Computed values

Within binary-encounter-Bethe (BEB) theory on Hartree-Fock orbitals with an ωB97M-V threshold, gaseous AlFBr (name: bromofluoroaluminium) (remark: not checked against measurements) is found to have an electron-impact ionisation rate coefficient for Maxwellian electrons at kT = 2 eV of 2.9e-16 m³/s, an electron-impact ionisation rate coefficient for Maxwellian electrons at kT = 3 eV of 2.1e-15 m³/s, an electron-impact ionisation rate coefficient for Maxwellian electrons at kT = 5 eV of 1.2e-14 m³/s and an electron-impact ionisation rate coefficient for Maxwellian electrons at kT = 10 eV of 5.9e-14 m³/s. The reaction Zr* + HCOOH(g) → Zr(HCOO)* + H* (on O) at a top Zr atom (originally bonded to 6 O) on bare monoclinic ZrO2(-111) (1.33 nm² cell) was studied in HSE06-D3(BJ)//r2SCAN+rVV10 (remark: not checked against measurements), where its reaction energy of ligand uptake equals -2.69 eV. Within r2SCAN + SOC + Boltzmann transport with a constant mean free path, Pd5HgSe (palladium mercury selenide) (#123) (after r2SCAN structural relaxation) (remark: the same calculation in r2SCAN missed its lab check; a component's sign depends on the scattering that is assumed) is found to have a weak-field ordinary Hall coefficient at 295 K with the magnetic field along the a axis of 7.10 ×10⁻¹⁰ m³/C, a RH (ordinary, B → 0, B ∥ c, T = 295 K, negative if electron-like) of -3.72 ×10⁻¹⁰ m³/C and a low-field ordinary Hall constant at 295 K, averaged over field directions (positive if hole-like) of 3.49 ×10⁻¹⁰ m³/C. Within transition-state theory on rev-vdW-DF2//r2SCAN+rVV10, MoCl5 adsorbed on a full inhibitor layer of butylphosphonic acid (bound by BuPO3H2 → PC4H10O3* + ½ H2; 5.7 per nm²), less one molecule per cell, on bare Ru(0001) (1.57 nm² cell, gas at 10 Pa) (remark: not checked against measurements; each molecule is taken to wait as the bound ion; the adsorbed precursor is ionized, so this holds only at about one per cell; the reference layer relaxed to a lower form; with estimated vibrations) is found to have a log10 of the equilibrium fractional coverage by the intact molecule at 400 °C, ignoring reactions of -1.3. the gas-phase reaction PH2(tBu) → PH(tBu) + H was studied in a collision-limit estimate on ωB97M(2)//PBE0-D3(BJ) (remark: not checked against measurements), where its log10 of an upper bound on the high-pressure rate constant in s⁻¹ at 200 °C equals -21.1, its log10 of an upper bound on the high-pressure rate constant in s⁻¹ at 300 °C equals -14.4 and its log10 of an upper bound on the high-pressure rate constant in s⁻¹ at 400 °C equals -9.8. Within HISS, P at the Al position in corundum (aluminum oxide) (spin magnetic moments of 1 and 0 μB in charge states -1 and -2, respectively) (remark: this method missed its lab check) is found to have a charge-state transition level (1-/2-) referenced to the VBM of 6.85 eV and a charge-state transition level (1-/2-) under the CBM of 2.59 eV. A Si atom (bonded to 4 O at 1.56 to 1.82 Å; 2.8 Å from the defect's centre; 4.6 Å into the amorphous SiO2 from the interface) at an O vacancy (charge +2; 3.3 Å into the amorphous SiO2 from the interface) in a stack of layer of (100)-oriented o-Hf0.5Zr0.5O2 with an amorphous SiO2 underlayer was studied in PBEsol ΔSCF on HSE06 geometries (remark: atoms' shifts narrowly missed their lab check; one small model of the interface; the alloy is an ordered stand-in; the frozen core made Si's shifts 12% too large in test molecules), where its Si 2p BE shift vs. the same atom without the defect equals 2.00 eV, its Si 2p core-level shift in the initial-state approximation, with respect to the same atom in the absence of the defect equals 2.08 eV and its final-state contribution to the Si 2p core-level shift relative to the same atom without the defect equals -0.08 eV. Within DD-PBE0, substitutional N on the O site in amorphous In-Zn-O (In:Zn = 5:1) (at an O site with original bond lengths of 1.87 and 1.91 Å (Zn–O) and 2.03 Å (In–O)) (remark: a learned potential made the glass; not checked against measurements, and a related check on crystals missed; a single hole may be bound too weakly; one site in one model) is found to have an effective correlation energy U of 0.20 eV. An O atom (bonded to 3 Ga and 1 Zn; to 2 Ga and 1 Zn without the defect; 3.69 Å from the defect) at an O vacancy (charge +2; the missing O was bonded to 2 Ga and 2 Zn; nearest metals Ga at 2.5 Å, Zn at 2.6 Å, Zn at 3.0 Å, Ga at 3.1 Å and Zn at 3.1 Å) in amorphous Ga-Zn mixed oxide with a molar Ga-to-Zn ratio of 1:1 was studied in LAK on r2SCAN geometries (remark: such values missed their lab check; a learned potential made the glass), where its ¹⁷O quadrupole coupling C_Q (eQV_zz/h) equals -4.14 MHz. A vacancy of B next to a vacancy of N in BN (F-43m) (charge +2, spin 1, about C3v symmetry, nucleus: B with 4 N at 1.56 to 1.57 Å, 3.86 Å from the atom with the most spin, mean of 6 alike) was studied in PBEsol on HSE06 geometries, where its ¹¹B Fermi contact term A_iso equals 0.62 MHz, its axial part b of the boron-11 hyperfine tensor (where A∥ = a + 2b) equals 0.44 MHz, its ¹¹B nuclear quadrupole coupling eQV_zz/h equals 0.08 MHz and its net spin within the atom's Voronoi cell equals 0.004 electrons. the gas-phase reaction Co(CO)2(NO)(NH3) → Co(CO)2(NO) + NH3 was studied in PBE0-D3(BJ) (remark: this method missed its lab check), where its BDE_298 equals 95.8 kJ/mol and its ΔS(298 K, 1 bar) for the reaction equals 143 J/(mol K). Within HSE06 on r2SCAN geometries, an O atom (bonded to 3 In and 1 Ga; 3.47 Å from the defect) at an O vacancy (charge +2; the missing O was bonded to 3 In and 1 Ga; nearest metals Ga at 2.1 Å, In at 2.5 Å, In at 2.5 Å, In at 2.6 Å and Zn at 2.8 Å) in a-InGaZnO (In:Ga:Zn = 4:1:1) (remark: such values missed their lab check; a learned potential made the glass; the sign means little, as η is near 1) is found to have a ¹⁷O quadrupole coupling C_Q (eQV_zz/h) of 1.82 MHz. Within ωB97M-V/SMD//B3LYP-D4, Si-C bond scission in Si(OH)3-CH3 (low-k SiCOH cluster model) by aqueous F⁻ in the presence of NH4⁺ (associative mechanism, 3 additional explicit waters, preformed etchant complex at 1 mol/L) (remark: this method missed its lab check) is found to have a ΔE‡_elec(gas) contribution to ΔG‡ (25 °C) of 60.9 kJ/mol, an implicit solvation contribution to the free energy barrier at 25 °C of 44.4 kJ/mol, a contribution of the zero-point energy change to the free energy of activation at 25 °C of 2.8 kJ/mol, a thermal enthalpy contribution to the Gibbs free energy of activation at 25 °C of -2.4 kJ/mol and a −TΔS contribution to ΔG‡ at 25 °C of 58.4 kJ/mol. the perovskite phase of BaSnO3 ((110) film at +2% biaxial strain, space group Cmmm, pseudocubic axes a ≤ b) was studied in r2SCAN+rVV10 (remark: not checked against measurements; from finite fields, so perhaps 2-3% low), where its ε∞ along a equals 3.90, its clamped-ion permittivity along the b axis equals 3.93 and its ε∞ along c equals 4.38. Within r2SCAN+rVV10, oxygen-deficient Nd-doped rutile TiO2 (2 Ti-site Nd and 1 O vacancy in 8 f.u.) (most stable ordering identified (P1), optimized at zero stress, undistorted rutile axes labeled so that a ≤ b) (remark: this method missed its lab check; the rutile cell is partly reconstructed; undoped rutile TiO2 comes out much too soft) is found to have a soft-mode frequency (E ∥ a) of 188 cm⁻¹, a soft-mode frequency ωs in the b direction of 234 cm⁻¹, a soft-mode frequency (E ∥ c) of 214 cm⁻¹, a proportion of the ionic dielectric response along a arising from the soft phonon of 0.15, a relative contribution of the soft mode to the lattice dielectric constant along b of 0.17 and a soft-mode share of the c-axis lattice permittivity of 0.09. A complex of F at the N position and an interstitial H atom in wurtzite gallium nitride (charge +1, C1 symmetry, local vibrational mode: the highest of 4) was studied in DFT-r2SCAN, where its harmonic frequency shift on replacing the defect's hydrogen with deuterium equals -544.4 cm⁻¹ and its harmonic H/D frequency ratio with the defect's H replaced by D equals 1.403. Within transition-state theory on rev-vdW-DF2//r2SCAN+rVV10, the reaction O-[C4H12NSi]* + Ru(EtCp)2 → O-Ru(EtCp)* + [C4H12NSi]EtCp (Ru(EtCp)2 = bis(ethylcyclopentadienyl)ruthenium) at a full inhibitor layer of bis(dimethylamino)dimethylsilane (bound by SiMe2(NMe2)2 + H* → SiC4H12N* + C2H7N; 2.1 per nm²) on a-SiO2 with an OH site density of 4.1 sites/nm² (lateral cell area 1.45 nm², under 10 Pa of gas) (remark: not checked against measurements; from a constrained structure, not a true saddle; one patch of a glass that a learned potential made; the final products' energy is unknown; the slab has a lower form; with estimated vibrations) is found to have a log10 of the net rate per site in s⁻¹ at 150 °C, ignoring competing reactions of -45.4, a log10 of the net rate per site in s⁻¹ at 250 °C, ignoring competing reactions of -37.4 and a log10 of the net rate per site in s⁻¹ at 350 °C, ignoring competing reactions of -31.9. Within r2SCAN + T-matrix and Boltzmann transport, C at the In position in zinc-blende indium phosphide (q = +1, without phonon-carrier scattering) (remark: this method missed its lab check on dopants that give free carriers; the defect's scattering is probably a little low) is found to have a defect concentration at which κ_latt(300 K) is 10% below its defect-free value of 3.6e+18 cm⁻³ and a defect concentration at which κ_latt(300 K) is 50% below its defect-free value of 5e+19 cm⁻³. Within HISS, incorporated water (one molecule, as H2O or two hydroxyls) in amorphous In-Ga-Zn-O with [In]:[Ga]:[Zn] = 1:4:1 (at a site beside a void where it rests at charge 0 as two hydroxyls, with O bonded to Ga at 1.97 Å, In at 2.19 Å, and O bonded to Ga at 1.97 Å, Ga at 2.04 Å, Zn at 2.44 Å) (remark: a learned potential made the glass; not checked against measurements, and a related check on crystals missed; one site in one model; includes a lasting rearrangement of the glass) is found to have a dissociation energy ΔE_diss (intact molecule → two hydroxyls) of -0.24 eV. Within HSE06 (relaxed in HSE06) + transition-state theory with r2SCAN prefactors, interstitial hydrogen in low-density amorphous InGaZnO4 (4.75 g/cm³) (S4 (168-atom structural model)) (remark: a learned potential made the glass; the activation energy is too high, to judge by measurements) is found to have an activation energy Ea for diffusion of the defect with charge +1 between 100 and 400 °C of 1.35 eV and an Arrhenius pre-exponential of the diffusivity as log10(D0 in cm²/s), q = +1, T = 100–400 °C of -1.5. An O atom (bonded to 2 Ga and 1 Zn; 3.94 Å from the defect) at interstitial H (charge +1; as a hydroxyl; nearest metals Ga at 2.3 Å, Zn at 2.4 Å, Ga at 3.3 Å, Zn at 3.3 Å and Zn at 3.4 Å) in a-InGaZnO (In:Ga:Zn = 1:3:2) was studied in DFT-r2SCAN (remark: such values missed their lab check; a learned potential made the glass), where its ¹⁷O quadrupole coupling C_Q (eQV_zz/h) equals 5.58 MHz and its EFG asymmetry parameter η equals 0.65. the process HF + Si(OH)3(N(SiH3)2) → SiF(OH)3 + SiH3(NHSiH3) in the aqueous phase (1 M undissociated species in pure water, implicit solvent only) was studied in DLPNO-CCSD(T)/CBS//B3LYP-D4 plus ωB97M-V/SMD solvation (remark: checked against only a few measurements; the continuum hydrates HF too weakly), where its change in Gibbs energy on reaction at 25 °C equals -74.5 kJ/mol. Within optB88-vdW//rev-vdW-DF2, the elementary step CH2NH* + * → CHNH* + H* on Ir(111) (remark: the same calculation in rev-vdW-DF2 missed its lab check; the saddle has no imaginary mode on a rigid slab) is found to have an Ea from the adsorbed reactant of 0.77 eV and a transition-state level on the energy profile, with the gas-phase reactant as zero of -1.04 eV. interstitially dissolved F at the (114)[1-10] symmetric tilt boundary in C11b MoSi2 (area per solute atom of 0.81 nm²) was studied in RPBE (remark: not checked against measurements), where its segregation energy at the most stable site, relative to an interstitial site in bulk MoSi2 (negative = favourable) equals -3.36 eV. F on O's site in amorphous In-Ga-Zn oxide (In:Ga:Zn = 2:1:1) (charge +1, as a fluoride ion, with F bonded to Ga at 1.99 Å, Ga at 2.05 Å, In at 2.22 Å) was studied in DFT-r2SCAN (remark: a learned potential made the glass), where its ω_max of the defect (harmonic, host fixed) equals 386 cm⁻¹ and its net Bader charge of that fluorine atom equals -0.80 e. Within DFT-r2SCAN, oP10-chromium tetraboride (r2SCAN cell and atomic positions, with b > a > c) is found to have a ballistic conductance per unit area across the (001) plane of 0.0928 ×10¹⁵ S/m², a ballistic conductance per unit area across the (100) plane of 0.206 ×10¹⁵ S/m², a ballistic conductance per unit area across the (010) plane of 0.170 ×10¹⁵ S/m², a ballistic conductance per unit area across the (110) plane of 0.193 ×10¹⁵ S/m², a ballistic conductance per unit area across the (101) plane of 0.134 ×10¹⁵ S/m² and a ballistic conductance per unit area across the (011) plane of 0.118 ×10¹⁵ S/m². A single Al self-diffusion hop by the vacancy mechanism in Al6Re intermetallic (#63) (Al site 8f → equivalent site, d = 2.51 Å, fractional (Δx, Δy, Δz) = (0, -0.26, -0.2)) was studied in RPBE (remark: not checked against measurements), where its migration energy Em equals 0.54 eV. N-substituted o-HfO2 (Pca2₁, polar) with N on 3.12% of anion sites and compensating vacancies on 1.56% of O sites (no external stress, supercell composition Hf32O61N2) was studied in DFT-PBEsol (remark: not checked against measurements), where its one third of the trace of the optical dielectric tensor equals 5.22. the aqueous equilibrium [Au(NH3)3(H2O)]³⁺ + NH3 ⇌ [Au(NH3)4]³⁺ + H2O was studied in r2SCAN-D4/SMD//B3LYP-D4 with 12 explicit outer waters (remark: the same calculation in ωB97M-V/SMD missed its lab check; the method's mean absolute error on like measurements is 1.9 log units), where its decadic logarithm of the complexation constant at 25 °C equals 7.5. An O atom (bonded to 4 In at 2.10 to 2.19 Å) in a-InGaZnO (In:Ga:Zn = 10:1:1) (pristine, quenched model 3) was studied in DFT-r2SCAN (remark: such values missed their lab check; a learned potential made the glass), where its ¹⁷O quadrupole coupling C_Q (eQV_zz/h) equals -1.92 MHz and its EFG asymmetry parameter η equals 0.41. the reaction CH3NH* → CH3* + NH* on Al/Rh-terminated RhAl(110) was studied in rev-vdW-DF2 (remark: not checked against measurements), where its ΔE of reaction with adsorbates at infinite separation equals -0.11 eV. Within PBE0-D3(BJ)/SMD//B3LYP-D4, the aqueous cleavage of the Si-H bond of Si(AsH2)(SiH3)(OH)-H (a cluster model of silicon with arsenic) by F⁻ (explicit solvation by 3 further H2O, 1 mol dm⁻³ etchant, associative mechanism as an alternative to the lowest route found) (remark: this method missed its lab check) is found to have an activation free energy at 25 °C (largest rise from the reactants or any earlier minimum) of 83.8 kJ/mol.